Compound & System & Functional & Remark & BE(W 4f7/2) relative to the Fermi edge with single-line experimental calibration [eV] & ΔBE(W 4f7/2) vs. the substrate peak [eV] & W 4f7/2 initial-state shift vs. the substrate line [eV] & Final-state (screening) contribution to the W 4f7/2 binding energy shift from the substrate line [eV] \\
\hline
bare (110)-oriented tungsten surface & surface W atom (bonded to 10 W, and to O and C of the adsorbate; level with the adsorbate-free surface's top heavy atom) beside reacted CoCp(CO)2 (split into C6H5CoO (on W) and CO (on W)), coverage 0.88 per nm² & r2SCAN ΔSCF on r2SCAN+rVV10 geometries & its lab check passed, but had no case like this; other products may be lower & 31.48 & 0.09 & 0.21 & -0.12 \\